Calculated properties

According to r²SCAN on HSE06 geometries, Se on Si's site next to Te on Si's site in diamond cubic Si [Fd-3m] (charge +1, spin 1/2, about C3v symmetry) (remark: probably depends on the cell's size; sensitive to the k-mesh) has a net spin on all the Se atoms of 0.02 electrons, a net spin on all the Si atoms of 0.97 electrons and a net spin on all the Te atoms of 0.01 electrons.